Re4S2SeTe5 (Pm) / r²SCAN+rVV10 (remark: doubtful: it includes the strain energy of another functional's geometry) / formation energy -0.10 eV atom⁻¹
PbCdSeTe (R3m), +2.4% biaxial strain in the (10-10) plane / PET-OMat-S (machine-learned potential) / elastic strain energy 2.340 meV atom⁻¹ / mean biaxial stress (tension positive) -1.096 GPa
CaF2-type CoSi2, -2.25% biaxial strain in the (111) plane, other dimensions held / PET-OMAD-S (machine-learned potential) / min. optical phonon freq. at Γ (imag. as negative) 355.8 cm^-1
alpha-Si3N4 (P31c), +0.5% biaxial strain in the (0001) plane / PET-MAD-S 1.6 (machine-learned potential) / elastic strain energy 0.770 meV atom⁻¹ / mean biaxial stress (tension positive) 2.351 GPa